- ordered HfSe₀.₅S₀.₅Te, atomically thin sheet: PET-OMat-S (machine-learned potential) (remark: doubtful: the cell and its end members may not have kept one structure) alloy formation energy referenced to the corresponding HfSeTe and HfSTe sheets -0.603 meV atom⁻¹